First-principles data

AM05 run on cubic lanthanum hexaboride (LaB6) (Pm-3m, cubic) finished: Poisson's ratio (Hill average) = 0.202, longitudinal speed of sound in a polycrystal = 8.636 km/s, transverse speed of sound in a polycrystal = 5.275 km/s, elastic Debye temperature = 803.3 K [lab value: Poisson's ratio = 0.2, Debye temperature = 396 K]
DFT (LDA) run on Cs2CuAlCl6 (Fm-3m), on the lattice of Cs2CuAlBr6 finished: calculated band gap = 0.58 eV